TiCuBi (space group P63/mmc); PBEsol; magnetization M 0.28 μB per atom